{"formula": "ordered Ge0.75Si0.25S2", "sg": "Cc", "xc": "optB86b-vdW", "average volume per atom [Å^3/atom]": 24.2}